DFT results

Crystal; Symmetry; Method; Remark; Top optical phonon [cm⁻¹]
ordered Sn1.5Si0.5Pb; P3m1, #156; PET-OMAD-S (machine-learned potential); without LO-TO splitting; 300